Computed values

r²SCAN predicts that a (132)-oriented surface of titanium ruthenium silicide TiRu6Si5 [Cmmm] has a γ_surf of 1.9 J/m2.
r²SCAN predicts that Cd3GeO5(101) surface [P4/nmm] (remark: may be polar) has a γ_surf of 1.4 J/m2.
r²SCAN predicts that the (001) surface of Ti5Ru6Bi2 [I4/mmm] has a γ_surf of 0.1 J/m2.
r²SCAN predicts that a (114)-oriented surface of tantalum gallium nitride Ta5Ga2N [I4/mmm] has a γ_surf of 2.0 J/m2.
r²SCAN predicts that a (110)-oriented surface of hafnium gallium nitride Hf4Ga2N [P4/mmm] has a γ_surf of 1.6 J/m2.
r²SCAN gives a (21-31)-oriented surface of erbium iridium boride ErIr3B2 [P6/mmm] a γ_surf of 2.1 J/m2.
r²SCAN predicts that LiZnBe5BO8(102) surface [P-42m] (remark: may be polar) has a γ_surf of 1.4 J/m2.
r²SCAN gives intermetallic NbV2W7(103) surface [P2/m] a γ_surf of 3.3 J/m2.
r²SCAN predicts that a (11-20)-oriented surface of hafnium platinum antimonide Hf6PtSb2 [P-62m] has a γ_surf of 1.8 J/m2.
GGA-PBEsol gives intermetallic Ti6IrGa(110) surface [Pm-3] a γ_surf of 2.2 J/m2.
r²SCAN gives intermetallic MnFeCoPt(111) surface [F-43m] a γ_surf of 2.1 J/m2.
r²SCAN gives intermetallic ErOsIr(211) surface [Imma] a γ_surf of 2.3 J/m2.
r²SCAN predicts that the (11-20) surface of TaNiB [P-62m] (no spin) has a γ_surf of 3.4 J/m2.
r²SCAN predicts that the (021) surface of Hf3P [Cmcm] has a γ_surf of 2.1 J/m2.
LDA gives intermetallic TmNi2RuBe2(021) surface [Cmmm] (treated as non-magnetic) a γ_surf of 2.7 J/m2.
r²SCAN predicts that a (112)-oriented surface of titanium gallium nitride Ti5Ga2N [I4/mmm] has a γ_surf of 1.9 J/m2.
r²SCAN predicts that RbScSiO4(100) surface [I-4] has a γ_surf of 1.2 J/m2.
LDA gives the (001) surface of ZrNi3Be2 [Cmmm] (no spin) a γ_surf of 2.5 J/m2.
r²SCAN gives a (221)-oriented surface of zirconium tungsten silicide Zr2W3Si [P4_332] a γ_surf of 2.7 J/m2.
r²SCAN gives a (112)-oriented surface of hafnium nickel tin antimonide Hf10NiSnSb4 [I422] (treated as non-magnetic) a γ_surf of 1.7 J/m2.
r²SCAN gives the (010) surface of ThNi4Al [Cmmm] (no spin) a γ_surf of 2.0 J/m2.
r²SCAN gives intermetallic PaNi2OsBe2(010) surface [Cmmm] (treated as non-magnetic) a γ_surf of 2.5 J/m2.
r²SCAN gives intermetallic NbW9(0001) surface [R-3m] a γ_surf of 3.6 J/m2.
r²SCAN predicts that a (170)-oriented surface of molybdenum boride Mo5B6 [Cmmm] has a γ_surf of 2.5 J/m2.
r²SCAN predicts that a (111)-oriented surface of ruthenium beryllium silicide Ru4Be3Si [P4/mmm] has a γ_surf of 2.5 J/m2.
r²SCAN predicts that ZnGa2GeP4(104) surface [I-42m] has a γ_surf of 0.9 J/m2.
r²SCAN gives a (0001)-oriented surface of zirconium tungsten gallium carbide Zr3W2GaC4 [P6_3/mmc] a γ_surf of 2.5 J/m2.
r²SCAN predicts that intermetallic ThNi2RuBe2(150) surface [Cmmm] (treated as non-magnetic) has a γ_surf of 2.2 J/m2.
r²SCAN predicts that InSn2ON3(11-20) surface [R-3m] has a γ_surf of 1.4 J/m2.
r²SCAN gives a (10-10)-oriented surface of tantalum rhenium cobalt boride Ta3Re3Co2B [P-62m] a γ_surf of 3.0 J/m2.
r²SCAN predicts that the (110) surface of Hf3Zr3Os2 [P4/mmm] has a γ_surf of 2.0 J/m2.
r²SCAN gives a (001)-oriented surface of indium gallium nitride In4GaN5 [P2_1] a γ_surf of 1.6 J/m2.